DFT results

Q: What does DFT (LDA) give for KrCl2 (P42/mnm)?
A: The calculated band gap is 2.64 eV.

Q: What does DFT (PBEsol) give for ZnSnO3 (Pnma)?
A: The highest zone-centre vibration of the computed cell is 677.0 cm⁻¹.

Q: What does TM give for BaAl2Sn2 (I4/mmm)?
A: The density of states within about 0.2 eV of the Fermi level is 0.329 states/eV per atom.

Q: What does DFT (r2SCAN) give for WCoCuAl (P4mm)?
A: The phonon-limited resistivity at 300 K is 14.7 μΩ cm.

Task: estimate the TPSSh result for LaFClI (R3m) ((0001) biaxial strain, ε = +1.5%).
Answer: calculated smallest direct gap 4.119 eV

Q: What does SevenNet-l3i5 (machine-learned potential) give for NiAgIn4 (P4/mmm)?
A: The bulk modulus is 56 GPa.

Task: estimate the vdW-DF-cx result for Ag2InBS4 (I-4).
Answer: electron effective mass 0.18 electron masses

Task: estimate the r²SCAN+D4 result for In5As2Sb3 (Imm2) (-4.5% (001) biaxial strain, out-of-plane dimension fixed) (remark: doubtful: the gap is so narrow that the bands may be crossed or inverted).
Answer: calculated band gap 0.14 eV
As measured, unstrained InAs0.4Sb0.6 (alloy, F-43m) has an optical gap of 0.1 eV (298 K, approximate composition of gap minimum; may be raised by Moss-Burstein shift, optical absorption).

Q: What does PBEsol+DMFT give for Ti3NbN4 (Pmm2)?
A: The largest lasting moment of a d shell in the paramagnet is 0.241 μB, the largest instantaneous moment of a d shell is 1.575 μB and the mass enhancement of the quasiparticles is 1.248.

Task: estimate the r²SCAN+D3(BJ)-ATM result for GeBiTe3 (R-3) (remark: without LO-TO splitting).
Answer: highest zone-center phonon 289 cm⁻¹

Q: What does DFT (PBEsol) give for La2AsTe (P4/mmm) (remark: without LO-TO splitting)?
A: The highest zone-center phonon is 178 cm⁻¹.

Task: estimate the DFT (PBEsol) result for LaCoP (I41md) ((001) biaxial strain, ε = +0.8%).
Answer: density of states within about 0.2 eV of the Fermi level 1.023 states/eV per atom, energy relative to the unstrained cell 1.404 meV/atom and mean in-plane stress, positive in tension 1.470 GPa